Simulation summary

We ran r2SCAN on Pd12GaSn3 (space group P4/mmm) and found that its average partial charge on palladium by Bader partitioning is -0.28 e, its average partial charge on gallium by Bader partitioning is 0.67 e and its average partial charge on tin by Bader partitioning is 0.88 e. When Na3Mg2MoO6 (space group C2/m) is calculated with r2SCAN+U, the average partial charge on sodium by Bader partitioning is 0.86 e, the average partial charge on magnesium by Bader partitioning is 1.75 e, the average partial charge on molybdenum by Bader partitioning is 2.62 e and the average partial charge on oxygen by Bader partitioning is -1.45 e. When CaAu6Ga3 (space group P1) is calculated with r2SCAN, the average partial charge on calcium by Bader partitioning is 1.50 e, the average partial charge on gold by Bader partitioning is -0.58 e and the average partial charge on gallium by Bader partitioning is 0.66 e. We ran r2SCAN+rVV10 on KCuThSe3 (space group Cmcm) and found that its average partial charge on potassium by Bader partitioning is 0.82 e, its average partial charge on copper by Bader partitioning is 0.30 e, its average partial charge on thorium by Bader partitioning is 2.21 e and its average partial charge on selenium by Bader partitioning is -1.11 e. We ran r2SCAN on BaAu3Sn (space group P4/nmm) and found that its average partial charge on barium by Bader partitioning is 1.40 e, its average partial charge on gold by Bader partitioning is -0.60 e and its average partial charge on tin by Bader partitioning is 0.41 e. We ran r2SCAN on Sc2Mn12GaGe11 (space group P-6m2) and found that its average partial charge on scandium by Bader partitioning is 1.56 e, its average partial charge on manganese by Bader partitioning is 0.25 e, its average partial charge on gallium by Bader partitioning is 0.01 e and its average partial charge on germanium by Bader partitioning is -0.56 e. We ran r2SCAN+rVV10 on Tl2Ag2PaSe4 (space group C2/m) and found that its average partial charge on thallium by Bader partitioning is 0.57 e, its average partial charge on silver by Bader partitioning is 0.24 e, its average partial charge on protactinium by Bader partitioning is 2.07 e and its average partial charge on selenium by Bader partitioning is -0.92 e. When Rb2Al2Sb2O7 (space group P-3m1) is calculated with r2SCAN, the average partial charge on rubidium by Bader partitioning is 0.87 e, the average partial charge on aluminum by Bader partitioning is 2.57 e, the average partial charge on antimony by Bader partitioning is 1.85 e and the average partial charge on oxygen by Bader partitioning is -1.51 e. When Ti2Mo2Rh (space group I4/mmm) is calculated with r2SCAN, the average partial charge on titanium by Bader partitioning is 1.31 e, the average partial charge on molybdenum by Bader partitioning is -0.54 e and the average partial charge on rhodium by Bader partitioning is -1.54 e. When TlOsH2Br8 (space group C2/m) is calculated with r2SCAN+rVV10, the average partial charge on thallium by Bader partitioning is 0.74 e, the average partial charge on osmium by Bader partitioning is 1.25 e, the average partial charge on hydrogen by Bader partitioning is 0.21 e and the average partial charge on bromine by Bader partitioning is -0.30 e. We ran r2SCAN on KF2 (space group C2) and found that its average partial charge on potassium by Bader partitioning is 0.91 e and its average partial charge on fluorine by Bader partitioning is -0.45 e. When ZnVAsO6 (space group P-31c) is calculated with r2SCAN, the average partial charge on zinc by Bader partitioning is 1.47 e, the average partial charge on vanadium by Bader partitioning is 2.37 e, the average partial charge on arsenic by Bader partitioning is 2.90 e and the average partial charge on oxygen by Bader partitioning is -1.12 e. We ran r2SCAN on Ag7Zn3Al2 (space group P-1) and found that its average partial charge on silver by Bader partitioning is -0.39 e, its average partial charge on zinc by Bader partitioning is 0.14 e and its average partial charge on aluminum by Bader partitioning is 1.16 e. We ran r2SCAN on Sc2Fe (space group I4/mmm) and found that its average partial charge on scandium by Bader partitioning is 1.21 e and its average partial charge on iron by Bader partitioning is -2.42 e. When FeAsP (space group P21/c) is calculated with r2SCAN, the average partial charge on iron by Bader partitioning is 0.33 e, the average partial charge on arsenic by Bader partitioning is -0.04 e and the average partial charge on phosphorus by Bader partitioning is -0.29 e. We ran r2SCAN on Zr6CN3 (space group R3) and found that its average partial charge on zirconium by Bader partitioning is 1.35 e, its average partial charge on carbon by Bader partitioning is -2.26 e and its average partial charge on nitrogen by Bader partitioning is -1.94 e. We ran r2SCAN on TaCoAu (space group I4mm) and found that its average partial charge on tantalum by Bader partitioning is 1.37 e, its average partial charge on cobalt by Bader partitioning is -0.34 e and its average partial charge on gold by Bader partitioning is -1.02 e. We ran r2SCAN on Ca2Pd3Ag (space group P63/mmc) and found that its average partial charge on calcium by Bader partitioning is 1.37 e, its average partial charge on palladium by Bader partitioning is -0.78 e and its average partial charge on silver by Bader partitioning is -0.39 e. When NiPt5Zn6 (space group P2/m) is calculated with r2SCAN, the average partial charge on nickel by Bader partitioning is -0.01 e, the average partial charge on platinum by Bader partitioning is -0.73 e and the average partial charge on zinc by Bader partitioning is 0.61 e. We ran r2SCAN+U on Na4AgCu3F12 (space group Im-3) and found that its average partial charge on sodium by Bader partitioning is 0.90 e, its average partial charge on silver by Bader partitioning is 0.85 e, its average partial charge on copper by Bader partitioning is 1.43 e and its average partial charge on fluorine by Bader partitioning is -0.73 e. When LaPdCuIn (space group R3m) is calculated with r2SCAN, the average partial charge on lanthanum by Bader partitioning is 1.49 e, the average partial charge on palladium by Bader partitioning is -1.03 e, the average partial charge on copper by Bader partitioning is -0.48 e and the average partial charge on indium by Bader partitioning is 0.02 e. When V4ZnGaN2 (space group P-6m2) is calculated with r2SCAN, the average partial charge on vanadium by Bader partitioning is 1.16 e, the average partial charge on zinc by Bader partitioning is -0.54 e, the average partial charge on gallium by Bader partitioning is -0.65 e and the average partial charge on nitrogen by Bader partitioning is -1.72 e. When Rb2InPuCl6 (space group P21/c) is calculated with r2SCAN+U, the average partial charge on rubidium by Bader partitioning is 0.88 e, the average partial charge on indium by Bader partitioning is 0.82 e, the average partial charge on plutonium by Bader partitioning is 2.05 e and the average partial charge on chlorine by Bader partitioning is -0.77 e. We ran r2SCAN+U on FePO4 (space group P-1) and found that its average partial charge on iron by Bader partitioning is 2.01 e, its average partial charge on phosphorus by Bader partitioning is 3.89 e and its average partial charge on oxygen by Bader partitioning is -1.48 e.